{"formula": "F_i defect in amorphous Ga-Zn oxide, cation ratio Ga:Zn = 5:1", "case": "at a site where it rests at charge -1 as a fluoride ion, with F bonded to Ga at 1.93 Å, Ga at 1.93 Å, Fermi level at the conduction band minimum, against ½F2", "xc": "DD-PBE0", "remark": "a learned potential made the glass; not checked against measurements; one site in one model", "formation energy at charge -1 [eV]": -4.03}
{"formula": "chlorine-on-oxygen substitutional defect in amorphous indium-gallium-zinc oxide (In:Ga:Zn molar ratio of 4:2:3)", "case": "at an O site originally bonded to In at 2.07 Å, In at 2.10 Å, In at 2.17 Å, Fermi level at the conduction band minimum, against ½Cl2 and ½O2", "xc": "DFT-r2SCAN", "remark": "a learned potential made the glass; not checked against measurements; one site in one model", "formation energy at charge +1 [eV]": 0.89}
{"formula": "SiHI₂ adsorbed on the Mo(111) surface", "xc": "rev-vdW-DF2", "remark": "this method missed its lab check; some starts fell apart, so it may be short-lived", "energy of formation from HI(g), SiH₄(g) and H₂(g) [eV]": -4.31}
{"formula": "SiH2 adsorbed on Si-terminated IrSi(011) (axes b < a < c)", "xc": "rev-vdW-DF2", "remark": "this method missed its lab check; some starts fell apart, so it may be short-lived", "ΔE_form (ref. SiH₄(g) and H₂(g)) [eV]": -1.35}
{"formula": "Ta(CH3C(CH2)(CH3)N)(N(CH3)2)3 adsorbed on Al-terminated Al3Ta(110)", "xc": "r2SCAN+rVV10//rev-vdW-DF2", "remark": "the same calculation in rev-vdW-DF2 missed its lab check; some starts fell apart, so it may be short-lived", "formation energy relative to Ta(s), CH₄(g), NH₃(g) and H₂(g) [eV]": 6.23}
{"formula": "O_i defect in amorphous In-Ga oxide, cation ratio In:Ga = 3:1", "case": "at a site where it rests at charge 0 as a peroxide ion, with O bonded to Ga at 2.04 Å, In at 2.14 Å, and O bonded to In at 2.16 Å, In at 2.32 Å, In at 2.40 Å, Fermi level at the conduction band minimum, against ½O2", "xc": "DFT-r2SCAN", "remark": "a learned potential made the glass; not checked against measurements, and a related check on crystals missed; one site in one model", "formation energy at charge 0 [eV]": 0.83, "formation energy at charge -2 [eV]": 0.07}
{"formula": "CH₃C(C)CC(CH₂)CH₂ adsorbed on the Ru(101̄5) surface", "xc": "RPBE//rev-vdW-DF2", "remark": "the same calculation in rev-vdW-DF2 missed its lab check", "ΔE_form (ref. CH₄(g) and H₂(g)) [eV]": 7.88}
{"formula": "SiC adsorbed on the Co/Si termination of CoSi(100)", "xc": "optB88-vdW//rev-vdW-DF2", "remark": "the same calculation in rev-vdW-DF2 missed its lab check", "energy of formation from CH₄(g), SiH₄(g) and H₂(g) [eV]": 1.74}
{"formula": "CH₃NHCH₂ adsorbed on the Cu(111) surface", "xc": "rev-vdW-DF2", "remark": "this method missed its lab check", "energy of formation from CH₄(g), NH₃(g) and H₂(g) [eV]": 2.06}
{"formula": "interstitial O near the interface of amorphous HfO2 on amorphous InGaZnO4", "case": "0.5 Å into the amorphous HfO2 from interface 1, bonded to 1 O + 1 Zn at charge +2, bonded to 1 Hf + 1 In + 1 Zn at charge -2, Fermi level at the VBM of amorphous InGaZnO4, against O2 molecules", "xc": "DFT-r2SCAN", "remark": "one site in one model; its depth differs with its charge; not checked against measurements", "formation energy of the defect with charge q = +1 [eV]": 0.25, "formation energy of the defect with charge q = -1 [eV]": 1.89}
{"formula": "cyclo[CCHCHCHCH] adsorbed on Si-terminated CoSi2(111) precovered with 16.1 Si per nm²", "case": "1.12 nm² cell", "xc": "rev-vdW-DF2", "remark": "this method missed its lab check on clean surfaces", "ΔE_form (ref. CH₄(g) and H₂(g)) [eV]": 5.86, "shift in adsorption energy vs. the clean surface (positive if weaker) [eV]": 0.22}
{"formula": "surface-bound SiF on silicon-terminated C54-TiSi₂(111)", "xc": "optB88-vdW//rev-vdW-DF2", "remark": "the same calculation in rev-vdW-DF2 missed its lab check", "energy of formation from HF(g), SiH₄(g) and H₂(g) [eV]": -1.09}
{"formula": "O interstitial in amorphous Ga₂O₃", "case": "at a site where it rests at charge 0 as a peroxide ion, with O bonded to Ga at 1.88 Å, Ga at 2.15 Å, and O bonded to Ga at 1.98 Å, Ga at 2.08 Å, Fermi level at the conduction band minimum, against ½O2", "xc": "DD-PBE0", "remark": "a learned potential made the glass; not checked against measurements, and a related check on crystals missed; one site in one model", "formation energy at charge 0 [eV]": 0.96, "formation energy at charge -2 [eV]": -3.73}
{"formula": "nitrogen-on-oxygen substitutional defect in amorphous indium-gallium-zinc oxide (In:Ga:Zn molar ratio of 1:1:2)", "case": "at an O site originally bonded to Ga at 1.83 Å, Zn at 1.95 Å, Zn at 1.97 Å, Zn at 2.05 Å, Fermi level at the conduction band minimum, against ½N2 and ½O2", "xc": "DFT-r2SCAN", "remark": "a learned potential made the glass; not checked against measurements, and a related check on crystals missed; one site in one model", "formation energy at charge -1 [eV]": 3.92}
{"formula": "chlorine-on-oxygen substitutional defect in amorphous indium-gallium-zinc oxide (In:Ga:Zn molar ratio of 2:1:2)", "case": "at an O site originally bonded to Ga at 1.82 Å, In at 2.17 Å, In at 2.27 Å, In at 2.31 Å, Fermi level at the conduction band minimum, against ½Cl2 and ½O2", "xc": "HISS", "remark": "a learned potential made the glass; not checked against measurements; one site in one model", "formation energy at charge +1 [eV]": 2.87, "formation energy at charge -1 [eV]": 4.47}
{"formula": "Ni(Me-amd) adsorbed on Al/Ni-terminated NiAl(110) precovered with 4.9 CN per nm²", "case": "1.64 nm² cell, Me-amd: N,N'-dimethylacetamidinate", "xc": "r2SCAN+rVV10//rev-vdW-DF2", "remark": "the same calculation in rev-vdW-DF2 missed its lab check on clean surfaces", "formation energy relative to Ni(s), CH₄(g), NH₃(g) and H₂(g) [eV]": 3.75}
{"formula": "atomic nitrogen adsorbed on iridium (111)", "xc": "r2SCAN+rVV10//rev-vdW-DF2", "remark": "the same calculation in rev-vdW-DF2 missed its lab check", "ΔE_form (ref. NH₃(g) and H₂(g)) [eV]": 0.52}
{"formula": "H_i defect in amorphous In-Ga oxide, cation ratio In:Ga = 1:2", "case": "mean over 4 sites with 1 In + 2 Ga around the hydroxyl's O, Fermi level at the conduction band minimum, against ½H2", "xc": "DFT-HSE06", "remark": "a learned potential made the glass; not checked against measurements", "formation energy at charge +1 [eV]": -0.38}
{"formula": "hydrogen interstitial close to the amorphous HfO₂/amorphous In₂O₃ interface", "case": "1.7 Å into the amorphous In2O3 from interface 2, bonded to 1 O at charge +1, bonded to 2 In at charge -1, Fermi level at the VBM of amorphous In2O3, against H2 molecules", "xc": "DFT-r2SCAN", "remark": "one site in one model; not checked against measurements", "formation energy of the defect with charge q = +1 [eV]": -2.93, "formation energy of the defect with charge q = -1 [eV]": 3.20}
{"formula": "cyclo[C(CH₂CH₃)CH₂CH₂CHCH]* on Al/Ir-terminated IrAl(110)", "xc": "RPBE//rev-vdW-DF2", "remark": "the same calculation in rev-vdW-DF2 missed its lab check", "ΔE_form (ref. CH₄(g) and H₂(g)) [eV]": 7.46}
{"formula": "RhH(PF₃)₂ adsorbed on the Rh(111) surface", "xc": "optB88-vdW//rev-vdW-DF2", "remark": "the same calculation in rev-vdW-DF2 missed its lab check; a bond is so stretched that an adsorbate may be little more than its pieces; a ligand is bound by another atom than usual", "formation energy relative to Rh(s), HF(g), PH₃(g) and H₂(g) [eV]": -5.66}
{"formula": "O-site N in amorphous Ga-Zn mixed oxide ([Ga]:[Zn] = 2:1)", "case": "at an O site originally bonded to Ga at 1.85 Å, Ga at 1.92 Å, Zn at 2.20 Å, Zn at 2.24 Å, Fermi level at the conduction band minimum, against ½N2 and ½O2", "xc": "DFT-HSE06", "remark": "a learned potential made the glass; not checked against measurements, and a related check on crystals missed; a single hole may be bound too weakly; one site in one model; may include the glass's own relaxation", "formation energy at charge 0 [eV]": 4.83}
{"formula": "SiBr adsorbed on the Si-terminated (112) surface of tetragonal MoSi₂", "xc": "r2SCAN+rVV10//rev-vdW-DF2", "remark": "the same calculation in rev-vdW-DF2 missed its lab check; the surface itself rearranges", "energy of formation from SiH₄(g), HBr(g) and H₂(g) [eV]": -1.19}
{"formula": "one extra H2O molecule (intact or dissociated into two OH groups) in amorphous In-Ga-Zn-O (In:Ga:Zn = 1:4:1)", "case": "at a site beside a void where it rests at charge 0 as a whole molecule, with O bonded to In at 2.31 Å, Fermi level at the conduction band minimum, against water vapour", "xc": "HISS", "remark": "a learned potential made the glass; not checked against measurements, and a related check on crystals missed; without dispersion; one site in one model", "formation energy at charge 0 [eV]": -0.05}